DFT results

Crystal & Space group & Functional & Result \\
\hline
SrZn(CO3)2 & No. 148 & DFT (r2SCAN) & wavenumber of the most intense infrared band 1411 cm-1; IIR of the strongest band 6021 km/mol; total IR intensity 7484 km/mol; frequency of the highest polar LO mode 1560 cm-1 \\
In4GeS4 & No. 205 & r2SCAN+SOC & σ/τ (undoped, 900 K) 0.00037 ×10¹⁸ per Ω m s \\